Simulation summary

crystal & case & method & remark & result \\
\hline
intermediate in the aqueous cleavage of the Si-O bond of Si(OH)F2-OSiH3 (a cluster model of SiO2) by OH⁻ with N(CH3)4⁺ & 3 further explicit waters, etchant at 1 mol/L, its parts already together, associative path; at this point: adduct & ωB97M-V/SMD//B3LYP-D4 & - & Si–O(leaving group) Wiberg bond index 0.67; q_IAO(central Si) 1.94 e; partial charge on the leaving oxygen from intrinsic atomic orbital analysis -1.02 e \\
second intermediate in the aqueous cleavage of the Si-O bond of Si(OSiH3)F2-OSiH3 (a cluster model of SiO2) by water (helped by acetic acid) & 3 further explicit waters, etchant at 1 mol/L, associative path; at this point: adduct & ωB97M-V/SMD//B3LYP-D4 & - & Si–O(leaving group) Wiberg bond index 0.66; q_IAO(central Si) 1.94 e; partial charge on the leaving oxygen from intrinsic atomic orbital analysis -1.01 e \\
the second transition state in the aqueous cleavage of the Si-O bond of SiF3-OSi(OH)3 (a cluster model of SiO2) by HO2⁻ (keeping its O-O bond) & 3 further explicit waters, etchant at 1 mol/L, associative path; at this point: H transfer & ωB97M-V/SMD//B3LYP-D4 & - & Si–O(leaving group) Wiberg bond index 0.74; q_IAO(central Si) 2.03 e; partial charge on the leaving oxygen from intrinsic atomic orbital analysis -1.03 e \\
the first transition state in the aqueous cleavage of the Si-O bond of Si(OSiH3)2(OH)-OSiH3 (a cluster model of SiO2) by HF & 3 further explicit waters, etchant at 1 mol/L, associative path; at this point: Si-F forms and 2 H transfers & ωB97M-V/SMD//B3LYP-D4 & - & Si–O(leaving group) Wiberg bond index 0.62; q_IAO(central Si) 1.89 e; partial charge on the leaving oxygen from intrinsic atomic orbital analysis -1.03 e; Wiberg bond order of the Si–F bond being formed 0.25 \\
the first intermediate in the aqueous cleavage of the Si-O bond of SiF3-OSiH3 (a cluster model of SiO2) by H2PO4⁻ & 3 further explicit waters, etchant at 1 mol/L, associative path; at this point: adduct & ωB97M-V/SMD//B3LYP-D4 & - & Si–O(leaving group) Wiberg bond index 0.71; q_IAO(central Si) 2.00 e; partial charge on the leaving oxygen from intrinsic atomic orbital analysis -1.02 e \\
intermediate in the aqueous cleavage of the Si-O bond of Si(OH)3-OCH3 (a cluster model of deposited SiO2) by acid hydrolysis with H3O⁺ & 3 further explicit waters, etchant at 1 mol/L, associative path; at this point: adduct & ωB97M-V/SMD//B3LYP-D4 & - & Si–O(leaving group) Wiberg bond index 0.38; q_IAO(central Si) 1.89 e; partial charge on the leaving oxygen from intrinsic atomic orbital analysis -0.56 e \\
second intermediate of Si-O bond breaking in the aqueous etching of SiO2 by HF (modeled with the Si(OH)F2-OSi(OH)3 cluster) & 3 further explicit waters, etchant at 1 mol/L, associative path; at this point: adduct & ωB97M-V/SMD//B3LYP-D4 & - & Si–O(leaving group) Wiberg bond index 0.41; q_IAO(central Si) 2.04 e; partial charge on the leaving oxygen from intrinsic atomic orbital analysis -0.87 e \\
third intermediate in the aqueous cleavage of the Si-O bond of Si(OH)2F-OSi(OH)3 (a cluster model of SiO2) by water (helped by NH4⁺) & 3 further explicit waters, etchant at 1 mol/L, associative path; at this point: adduct & ωB97M-V/SMD//B3LYP-D4 & - & Si–O(leaving group) Wiberg bond index 0.36; q_IAO(central Si) 1.93 e; partial charge on the leaving oxygen from intrinsic atomic orbital analysis -0.87 e \\
first intermediate in the cleavage of the Si–O bond of the SiO2 cluster model Si(OSiH3)2(OH)-OSiH3 by HF in aqueous solution & 3 further explicit waters, etchant at 1 mol/L, associative path; at this point: adduct & ωB97M-V/SMD//B3LYP-D4 & - & Si–O(leaving group) Wiberg bond index 0.52; q_IAO(central Si) 1.90 e; partial charge on the leaving oxygen from intrinsic atomic orbital analysis -0.98 e; Wiberg index of the Si–F bond just formed 0.46 \\
third intermediate in the aqueous cleavage of the Si-O bond of SiH2(OH)-OSiH3 (a cluster model of hydrogen silsesquioxane) by HF with H3O⁺ & 3 further explicit waters, etchant at 1 mol/L, its parts already together, associative path; at this point: adduct & ωB97M-V/SMD//B3LYP-D4 & - & Si–O(leaving group) Wiberg bond index 0.29; q_IAO(central Si) 1.43 e; partial charge on the leaving oxygen from intrinsic atomic orbital analysis -0.85 e; Wiberg index of the Si–F bond just formed 0.53 \\
third transition state in the aqueous cleavage of the Si-O bond of Si(OSiH3)F2-OSiH3 (a cluster model of SiO2) by HF with H3O⁺ & 3 further explicit waters, etchant at 1 mol/L, its parts already together, associative path; at this point: Si-O breaks & ωB97M-V/SMD//B3LYP-D4 & - & Si–O(leaving group) Wiberg bond index 0.22; q_IAO(central Si) 2.07 e; partial charge on the leaving oxygen from intrinsic atomic orbital analysis -0.86 e \\
second transition state in the aqueous cleavage of the Si-O bond of Si(OH)3-OHf(OH)3 (a cluster model of a silicate of Hf) by OH⁻ & 3 further explicit waters, etchant at 1 mol/L, associative path; at this point: H transfer & ωB97M-V/SMD//B3LYP-D4 & - & Si–O(leaving group) Wiberg bond index 0.59; q_IAO(central Si) 1.88 e; partial charge on the leaving oxygen from intrinsic atomic orbital analysis -0.84 e \\
second transition state in the aqueous cleavage of the Si-O bond of Si(OH)2F-OSiH3 (a cluster model of SiO2) by water (helped by F⁻) & 3 further explicit waters, etchant at 1 mol/L, associative path; at this point: H transfer & ωB97M-V/SMD//B3LYP-D4 & the vibrations don't confirm a saddle & Si–O(leaving group) Wiberg bond index 0.64; q_IAO(central Si) 1.91 e; partial charge on the leaving oxygen from intrinsic atomic orbital analysis -1.01 e \\
intermediate in the aqueous cleavage of the Si-O bond of Si(NH2)(OH)2-OSiH3 (a cluster model of silicon oxynitride) by F⁻ & 3 further explicit waters, etchant at 1 mol/L, associative path; at this point: adduct & ωB97M-V/SMD//B3LYP-D4 & - & Si–O(leaving group) Wiberg bond index 0.52; q_IAO(central Si) 1.86 e; partial charge on the leaving oxygen from intrinsic atomic orbital analysis -1.03 e; Wiberg index of the Si–F bond just formed 0.46 \\
first transition state in the aqueous cleavage of the Si-O bond of SiH2(OH)-OSiH3 (a cluster model of hydrogen silsesquioxane) by HF2⁻ & 3 further explicit waters, etchant at 1 mol/L, associative path; at this point: Si-F forms & ωB97M-V/SMD//B3LYP-D4 & - & Si–O(leaving group) Wiberg bond index 0.65; q_IAO(central Si) 1.36 e; partial charge on the leaving oxygen from intrinsic atomic orbital analysis -1.01 e; Wiberg bond order of the Si–F bond being formed 0.16 \\
first transition state in the aqueous cleavage of the Si-O bond of SiF3-OSO2OH (a cluster model of SiO2 in sulfuric acid) by HF & 3 further explicit waters, etchant at 1 mol/L, associative path; at this point: Si-F forms and 2 H transfers & ωB97M-V/SMD//B3LYP-D4 & - & Si–O(leaving group) Wiberg bond index 0.71; q_IAO(central Si) 2.09 e; partial charge on the leaving oxygen from intrinsic atomic orbital analysis -0.96 e; Wiberg bond order of the Si–F bond being formed 0.19 \\
third transition state in the aqueous cleavage of the Si-O bond of Si(OSiH3)(OH)2-OSiH3 (a cluster model of SiO2) by H2O2 (keeping its O-O bond) & 3 further explicit waters, etchant at 1 mol/L, associative path; at this point: Si-O breaks & ωB97M-V/SMD//B3LYP-D4 & - & Si–O(leaving group) Wiberg bond index 0.23; q_IAO(central Si) 1.89 e; partial charge on the leaving oxygen from intrinsic atomic orbital analysis -0.86 e \\
the first intermediate in the aqueous cleavage of the Si-O bond of Si(CH3)(OH)2-OSi(OH)3 (a cluster model of a low-k organosilicate) by HF2⁻ & 3 further explicit waters, etchant at 1 mol/L, associative path; at this point: adduct & ωB97M-V/SMD//B3LYP-D4 & - & Si–O(leaving group) Wiberg bond index 0.67; q_IAO(central Si) 1.81 e; partial charge on the leaving oxygen from intrinsic atomic orbital analysis -1.02 e; Wiberg index of the Si–F bond just formed 0.40 \\
the second transition state in the aqueous cleavage of the Si-O bond of Si(OSi(OH)3)2F-OSi(OH)3 (a cluster model of SiO2) by water (helped by H3PO4) & 3 further explicit waters, etchant at 1 mol/L, associative path; at this point: H transfer & ωB97M-V/SMD//B3LYP-D4 & - & Si–O(leaving group) Wiberg bond index 0.66; q_IAO(central Si) 1.92 e; partial charge on the leaving oxygen from intrinsic atomic orbital analysis -1.02 e \\